Calculated properties

Formula; Case; Theory; Result
water-solvated [Nb(O2)2(OH)(H2O)3] complex; "dodecahedral, singlet, ligand bound by 4 O; ligand, in any protonation state: peroxide"; B3LYP-D4/C-PCM with 12 explicit outer waters; "average Nb–O(ligand) bond length 1.995 Å; mean Nb–O(hydroxido) bond length 2.007 Å; average Nb–OH₂ bond length 2.218 Å; number of H-bonds donated by the solute to the outer waters 7; number of hydrogen bonds donated to the solute by outer-shell water molecules 4"
[NbO(O2)(OH)3(H2O)]²⁻(aq); "pentagonal bipyramidal, singlet, ligand bound by 2 O; ligand, in any protonation state: peroxide"; B3LYP-D4/C-PCM with 12 explicit outer waters; "average Nb–O(ligand) bond length 2.029 Å; mean Nb=O distance 1.772 Å; mean Nb–O(hydroxido) bond length 2.100 Å; average Nb–OH₂ bond length 2.446 Å; number of H-bonds donated by the solute to the outer waters 4; number of hydrogen bonds donated to the solute by outer-shell water molecules 8"
[NbO(O2)(OH)2(H2O)2]⁻ anion in water; "pentagonal bipyramidal, singlet, ligand bound by 2 O; ligand, in any protonation state: peroxide"; B3LYP-D4/C-PCM with 12 explicit outer waters; "average Nb–O(ligand) bond length 2.006 Å; mean Nb=O distance 1.768 Å; mean Nb–O(hydroxido) bond length 2.057 Å; average Nb–OH₂ bond length 2.357 Å; number of H-bonds donated by the solute to the outer waters 5; number of hydrogen bonds donated to the solute by outer-shell water molecules 9"